Computed values

Task: estimate the r2SCAN+rVV10 result for trigonal RbNaPbCl₆ (rubidium sodium lead chloride) (space group P312).
Answer: field gradient Vzz (Rb) -1.40 ×10²¹ V/m², field gradient's asymmetry (Rb) 0.00, quadrupole coupling size (Rb) 4.53 MHz, highest NQR line (Rb) 2.27 MHz, field gradient Vzz (Na) 0.23 ×10²¹ V/m² and field gradient's asymmetry (Na) 0.00

Q: What does r2SCAN meta-GGA give for orthorhombic HfZrZn₂In intermetallic (space group Amm2)?
A: The field gradient Vzz (Hf) is -20.4 ×10²¹ V/m², the field gradient's asymmetry (Hf) is 0.35, the quadrupole coupling size (Hf) is 1665 MHz, the highest NQR line (Hf) is 352 MHz, the field gradient Vzz (Zr) is -7.83 ×10²¹ V/m² and the field gradient's asymmetry (Zr) is 0.39.